Crystal & Symmetry & Case & Theory & Remark & Result \\
\hline
tetragonal MnRhAsO & P4/nmm, #129 & substitutional N on the O site, 1 of 8 replaced & HSE06 & - & average DOS within approximately ±0.4 eV of the Fermi level 0.147 states/eV per atom; total spin magnetic moment of the cell 0.022 Bohr magnetons; highest spin moment of any atom 4.153 Bohr magnetons \\
Pd4Te5S3 & P3m1 & - & rVV10 & - & average DOS within approximately ±0.4 eV of the Fermi level 0.491 states/eV per atom \\
Ba3Hf2MoO9 & P-3m1 & neutral Ba vacancy (site 2 of 2), 30-atom cell & PBEsol & - & average DOS within approximately ±0.4 eV of the Fermi level 0.245 states/eV per atom; DOS spin polarization near E$_F$ 18.48 %; total spin magnetic moment of the cell 0.838 Bohr magnetons; highest spin moment of any atom 0.683 Bohr magnetons \\
PdIn & Pm-3m & Sb substituting for In, 1 in 16 & r²SCAN+rVV10 & - & average DOS within approximately ±0.4 eV of the Fermi level 0.307 states/eV per atom \\
Ti4As3 & I-43d & V substituting for Ti, 1 in 16 & LDA & - & average DOS within approximately ±0.4 eV of the Fermi level 0.839 states/eV per atom \\
hexagonal RuIr$_3$ & P6$_3$/mmc, #194 & - & AM05 & - & average DOS within approximately ±0.4 eV of the Fermi level 1.113 states/eV per atom \\
TiZr2TaSe8 & C2/m & Te substituting for Se (site 1 of 4), 1 in 16 & optB88-vdW & - & average DOS within approximately ±0.4 eV of the Fermi level 0.394 states/eV per atom \\
orthorhombic Ti$_3$NSe & Cmcm, #63 & - & r²SCAN & - & average DOS within approximately ±0.4 eV of the Fermi level 0.595 states/eV per atom \\
A15 Cr$_3$Ir & - & substitutional In on the Ir site, 1 of 8 replaced & rMS-RPBEl & - & average DOS within approximately ±0.4 eV of the Fermi level 1.224 states/eV per atom \\
tetragonal Hf$_2$PdAu$_3$ & P4mm, #99 & substitutional Zr on the Hf site (next to 9 Au and 1 Pd), 1 of 8 replaced & vdW-DF2 & - & average DOS within approximately ±0.4 eV of the Fermi level 0.380 states/eV per atom \\
orthorhombic TaRuCoPt & Pmmm, #47 & substitutional Fe on the Co site, 1 of 8 replaced & r²SCAN & - & average DOS within approximately ±0.4 eV of the Fermi level 0.560 states/eV per atom; DOS spin polarization near E$_F$ -32.08 %; total spin magnetic moment of the cell 13.59 Bohr magnetons; highest spin moment of any atom 2.790 Bohr magnetons \\
trigonal CoCuAl$_4$ & P3m1, #156 & substitutional Ga on the Al site (next to 9 Al and 3 Cu), 1 of 16 replaced & HISS & - & average DOS within approximately ±0.4 eV of the Fermi level 0.293 states/eV per atom; DOS spin polarization near E$_F$ -8.36 %; total spin magnetic moment of the cell 7.632 Bohr magnetons; highest spin moment of any atom 1.910 Bohr magnetons \\
orthorhombic Cu$_8$GaSiGe & Imm2, #44 & - & LDA & - & average DOS within approximately ±0.4 eV of the Fermi level 0.267 states/eV per atom \\
monoclinic Pd$_7$In$_3$ & C2/m, #12 & neutral Pd on the In site (next to 12 Pd), cell size N$_{atoms}$ = 30 & r²SCAN & - & average DOS within approximately ±0.4 eV of the Fermi level 0.435 states/eV per atom \\
Hf2ZrSeTe5 & P3m1 & Y substituting for Hf (next to 3 Se and 3 Te), 25% Y & vdW-DF3-opt1 & - & average DOS within approximately ±0.4 eV of the Fermi level 0.319 states/eV per atom \\
monoclinic RuCo$_5$Ni$_4$ & Pm, #6 & - & HSE06 & - & average DOS within approximately ±0.4 eV of the Fermi level 0.310 states/eV per atom; DOS spin polarization near E$_F$ -30.59 %; highest spin moment of any atom 2.181 Bohr magnetons \\
Y2RhGa6 & P-3 & - & HSE06 & - & average DOS within approximately ±0.4 eV of the Fermi level 0.450 states/eV per atom \\
La5AuSn2 & Pbam & Sb substituting for Sn, 1 in 8 & HSEsol & - & average DOS within approximately ±0.4 eV of the Fermi level 0.722 states/eV per atom \\
rhombohedral Ni$_5$Sn & R32, #155 & neutral Ni vacancy (next to 10 Ni and 2 Sn), cell size N$_{atoms}$ = 24 & HSE06 & doubtful: the cells may be in different spin or electronic states, so their differences needn't come from the stated change & average DOS within approximately ±0.4 eV of the Fermi level 0.297 states/eV per atom; DOS spin polarization near E$_F$ -15.78 %; total spin magnetic moment of the cell 12.28 Bohr magnetons; highest spin moment of any atom 0.926 Bohr magnetons \\
orthorhombic Si$_5$C$_7$ & Pmm2, #25 & neutral Si vacancy (site 2 of 5), cell size N$_{atoms}$ = 48 & LDA & - & average DOS within approximately ±0.4 eV of the Fermi level 0.021 states/eV per atom \\
cubic ScHfIrCu & F$\bar{4}$3m, #216 & substitutional Mo on the Hf site, 1 of 8 replaced & BEEF-vdW & - & average DOS within approximately ±0.4 eV of the Fermi level 0.717 states/eV per atom \\
WAs2 & C2/m & - & r²SCAN+D3(BJ) & - & average DOS within approximately ±0.4 eV of the Fermi level 0.365 states/eV per atom \\
tetragonal Sc$_2$V$_2$GeSi & P4mm, #99 & substitutional As on the Ge site, 1 of 4 replaced & PBEsol & - & average DOS within approximately ±0.4 eV of the Fermi level 0.832 states/eV per atom; DOS spin polarization near E$_F$ -0.63 %; total spin magnetic moment of the cell 2.112 Bohr magnetons; highest spin moment of any atom 0.121 Bohr magnetons \\
TaFePt14 & P4/mmm & - & LDA & - & average DOS within approximately ±0.4 eV of the Fermi level 1.050 states/eV per atom; DOS spin polarization near E$_F$ -2.10 %; highest spin moment of any atom 3.205 Bohr magnetons \\
monoclinic Sr$_4$Au$_5$Ge$_3$ & Cm, #8 & neutral Au vacancy (site 1 of 5), cell size N$_{atoms}$ = 36 & r²SCAN & doubtful: the average over energy may be far from the value at the Fermi level itself, and can even change the other way & average DOS within approximately ±0.4 eV of the Fermi level 0.279 states/eV per atom \\
trigonal LaPdTl & P31m, #157 & neutral interstitial N, cell size N$_{atoms}$ = 27 & rev-vdW-DF2 & - & average DOS within approximately ±0.4 eV of the Fermi level 0.634 states/eV per atom \\
tetragonal LaNiGe & P4/nmm, #129 & neutral Ge vacancy, cell size N$_{atoms}$ = 24 & vdW-DF-C09 & - & average DOS within approximately ±0.4 eV of the Fermi level 0.837 states/eV per atom \\
tetragonal Ti$_2$Nb$_2$CN$_3$ & P4/mmm, #123 & neutral N on the C site, cell size N$_{atoms}$ = 32 & HSE06 & - & average DOS within approximately ±0.4 eV of the Fermi level 0.362 states/eV per atom \\
tetragonal ruthenium dioxide & P4$_2$/mnm, #136 & substitutional Co on the Ru site, Co doping level: 25% & r²SCAN+SOC & - & average DOS within approximately ±0.4 eV of the Fermi level 0.521 states/eV per atom \\
TaV2Ga & P4/mmm & Sn substituting for Ga, 12.5% Sn & r²SCAN+SOC & - & average DOS within approximately ±0.4 eV of the Fermi level 0.819 states/eV per atom \\
trigonal K$_3$ZrNb$_2$O$_9$ & P$\bar{3}$m1, #164 & - & r²SCAN & - & average DOS within approximately ±0.4 eV of the Fermi level 0.391 states/eV per atom \\
monoclinic NbMo$_3$S$_6$Se$_2$ & Pm, #6 & - & GFN1-xTB (tight binding) & - & average DOS within approximately ±0.4 eV of the Fermi level 0.414 states/eV per atom \\